Calculated properties

Compound, Space group, Case, Functional, Surface energy [J/m²]
Ca2FeO3Cl, P4/nmm, "(102) surface, ending in half a plane of Cl over O, Fe, Ca, O, O, Cl, Ca, Ca, half a plane of Cl and O", r²SCAN+U, 0.8
strontium magnesium germanide (SrMg4Ge2), #136, "(100) face, a half layer of Sr termination above Mg", r2SCAN, 0.9
WFeP8, P-31c, "(11-20) surface, ending in P over P and P", r2SCAN, 1.3
bismuth scandium sulfide (Bi3ScS6), #148, "(21-34) face, Bi2S3 termination above S", r²SCAN+rVV10, 0.5
barium erbium chloride (Ba2ErCl7), #14, "(001) face, Cl termination above Ba, Cl and Cl", r²SCAN+rVV10, 0.4
CoPt4, I4/mmm, "(001) surface, ending in Pt over Pt and Co", r2SCAN, 2.0
KF·2H2O (110) surface, #26, H termination above 2 O, r²SCAN+rVV10, 0.3
C4H6CdClN3O3S, P-1, "(10-2) surface, ending in H (out of O2H) over 2 O (out of O2H) and C", r²SCAN+rVV10, 0.3
melilite-type Pr2Be2GeO7 (201) surface, -, 2 O termination above O, r2SCAN, 1.2
Heusler ScPt2In (100) surface, -, a half layer of Pt termination above ScIn, r2SCAN, 1.6
Al3O3N (100) surface, #62, a half layer of Al2O2 termination above AlON, r2SCAN, 2.5
FeB-type YPt (001) surface, -, YPt termination above YPt, r2SCAN, 1.3
HfGe2O6, C2/c, "(110) surface, ending in O over O and Hf", r2SCAN, 0.9
Ba2MgC6O6N6 (0001) surface, #148, Ba termination above C3O3N3, r2SCAN, 0.4
A15 Zr3Au (110) surface, #223, a half layer of Au termination above Zr, r2SCAN, 2.0
platinum indium gallium oxide (PtIn6Ga2O8), #225, "(110) face, a half layer of In termination above 2 O", r2SCAN, 0.9
MnSe2O5 (001) surface, #15, Se termination above O, r²SCAN+U, 0.2
K3O(NO2), #108, "(100) face, K termination above O", r2SCAN, 0.3
intermetallic Hf2Ni3Rh3 (112) surface, #47, Hf2Ni3Rh3 termination above Hf2Ni3Rh3, r2SCAN, 2.3
VO2, Pca21, "(110) surface, ending in O over V", r²SCAN+U, 1.0
D019 YAl3, P63/mmc, "(0001) surface, ending in YAl3 over YAl3", r2SCAN, 1.4
PdN2Se (010) surface, #63, 2 N termination above Se, r²SCAN+rVV10, 0.1
cadmium hydroxide chloride (10-10) surface, #186, a half layer of O2H2 termination above CdCl, r²SCAN+rVV10, 0.5
VIr2Al8, Immm, "(100) surface, ending in VIr2Al8 over VIr2Al8", r2SCAN, 1.9